DFT results

Task: estimate the r²SCAN with HSE06 band edges result for Er at a substitutional site in cubic diamond (carbon) (remark: not converged with the cell's size; an unsure finite-size correction; the host's gap may be too narrow; this method missed its lab check; 4f levels left out).
Answer: double donor level (+1/+2) above Ev 0.34 eV and double donor level (+1/+2) below Ec 4.96 eV

Q: What does HSE06 give for a F–F defect pair (F(O)–F(O)) in ferroelectric orthorhombic hafnium oxide (lowest-energy configuration for each charge state) (remark: the pair may not be bound; not checked against measurements)?
A: The transition level (0/+2) above Ev is 5.21 eV, the dε(+2/0)/dP, referenced to the VBM is 2 meV/GPa and the d[EC − ε(+2/0)]/dP is 7 meV/GPa.

Task: estimate the DD-RSH-CAM result for Sr on La's site in hexagonal La2O3 (P-3m1) (remark: r2SCAN misplaces the host's 4f levels; the host's gap may be too wide; this method missed its lab check).
Answer: double donor level (+1/+2) above Ev 0.90 eV, double donor level (+1/+2) below Ec 5.39 eV, transition level (-1/+1) above Ev 1.82 eV and transition level (-1/+1) below Ec 4.46 eV

Task: estimate the r2SCAN result for N-site Ge (Ge(N)) in gallium nitride (lowest-energy configuration for each charge state) (remark: not checked against measurements).
Answer: acceptor level (-1/0) above Ev 1.42 eV, dε(0/-1)/dP, referenced to the VBM 7 meV/GPa and d[EC − ε(0/-1)]/dP 29 meV/GPa

Q: What does HSE06 give for a Mg interstitial defect (Mg(i)) in zinc telluride (remark: a lower state may be missing; the guest may have taken a host atom's site; spin-orbit coupling matters here, and is left out; this method missed its lab check)?
A: The transition level (0/+2) above Ev is 1.36 eV and the transition level (0/+2) below Ec is 0.96 eV.

Task: estimate the r²SCAN with HSE06 band edges + a hydrogenic model with r²SCAN's band mass result for Br on O's site in α-Ga2O3 (R-3c) (remark: the host's gap may be too narrow; this method missed its lab check).
Answer: donor level (0/+1) above Ev 4.62 eV and donor level (0/+1) below Ec 0.02 eV

Q: What does HSE06 give for an adatom of Ti on free-standing monolayer 2H-MoS2 (remark: such values missed their lab check)?
A: The double donor level (+1/+2) above Ev is 0.52 eV, the double donor level (+1/+2) below Ec is 1.71 eV, the ε(+2/+1) vs. vacuum is -5.86 eV, the donor level (0/+1) above Ev is 1.04 eV, the donor level (0/+1) below Ec is 1.19 eV and the ε(+1/0) vs. vacuum is -5.34 eV.

Task: estimate the DD-r²SCAN result for Zr-site Cr (Cr(Zr)) in monoclinic zirconia (lowest-energy configuration for each charge state) (remark: not checked against measurements).
Answer: acceptor level (-1/0) above Ev 1.69 eV, dε(0/-1)/dP, referenced to the VBM 12 meV/GPa and d[EC − ε(0/-1)]/dP -10 meV/GPa

Q: What does DD-RSH-CAM give for Hf-site Mg (Mg(Hf)) in monoclinic HZO (P21) (ordered phase of the alloy) (remark: the carriers may be the host's own; a charge may not be stable)?
A: The transition level (0/+2) above Ev is 1.11 eV and the transition level (0/+2) below Ec is 5.63 eV.

Task: estimate the r²SCAN with HSE06 band edges result for Ga-site Ag (Ag(Ga)) in CuAu-I AlGaAs2 (ordered phase of the alloy) (remark: less sure for a partly filled d or f shell).
Answer: acceptor level (-1/0) above Ev 0.33 eV, acceptor level (-1/0) below Ec 1.52 eV, double acceptor level (-2/-1) above Ev 0.89 eV and double acceptor level (-2/-1) below Ec 0.95 eV

Q: What does DD-RSH-CAM + a hydrogenic model with r²SCAN's band mass give for N-site S (S(N)) in indium nitride (remark: an unsure finite-size correction; this method missed its lab check)?
A: The donor level (0/+1) above Ev is 0.68 eV and the donor level (0/+1) below Ec is 0.00 eV.

Task: estimate the r²SCAN with HSE06 band edges result for Zr on Si's site in Si2ON2 (Cmc21) (remark: less sure for a partly filled d or f shell; the host's gap may be too narrow).
Answer: transition level (-2/0) above Ev 5.47 eV and transition level (-2/0) below Ec 1.14 eV

Task: estimate the HSE06 result for Y-site As (As(Y)) in YAG garnet (remark: the host's gap may be too narrow).
Answer: transition level (0/+2) above Ev 1.60 eV and transition level (0/+2) below Ec 4.69 eV

Task: estimate the r2SCAN result for interstitial O in non-crystalline In-Ga oxide of metal ratio In:Ga = 2:1 (site where it relaxes to a peroxide ion in the 0 charge state, with one O coordinated to In at 2.15 and 2.15 Å and the other to Ga at 1.93 Å and In at 2.30 Å) (remark: a learned potential made the glass; not checked against measurements, and a related check on crystals missed; one site in one model).
Answer: transition level (-2/0) above Ev 1.16 eV

Q: What does G0W0@r²SCAN + r²SCAN relaxation energies give for a W interstitial defect (W(i)) in monoclinic Al7GaN8 (Cm) (ordered phase of the alloy) (remark: a lower state may be missing; spin-orbit coupling matters here, and is left out; less sure for a partly filled d or f shell; the host's gap may be too narrow; not converged with the cell's size; not checked against measurements)?
A: The donor level (0/+1) above Ev is 4.02 eV.

Q: What does r²SCAN+rVV10 give for an adatom of Ti on free-standing monolayer 1T-ZrS2 (remark: such values missed their lab check)?
A: The acceptor level (-1/0) above Ev is 1.54 eV, the acceptor level (-1/0) below Ec is 0.00 eV, the ε(0/-1) vs. vacuum is -5.26 eV, the double acceptor level (-2/-1) above Ev is 1.82 eV, the double acceptor level (-2/-1) below Ec is -0.28 eV and the ε(-1/-2) vs. vacuum is -4.98 eV.